Crystal  Symmetry  Case  Method  Remark  ¹⁷⁷Hf A-tensor eigenvalue of smallest magnitude [MHz]  Principal component of A(¹⁷⁷Hf) with the second-largest magnitude [MHz]  Hafnium-177 hyperfine interaction tensor eigenvalue farthest from zero [MHz]
HfO2  Pca21  Ti on Hf's site next to a vacancy of O, charge +1, spin 1/2, on the O site with 4 Hf at a mean 2.18 Å, about C1 symmetry, nucleus: Hf with 7 O at 2.09 to 2.24 Å, 3.69 Å from the atom with the most spin  HSE06  hardly checked against measurements for such a metal; the electron may be partly the host's own; the isotropic part lacks core polarization  6.84  6.93  8.01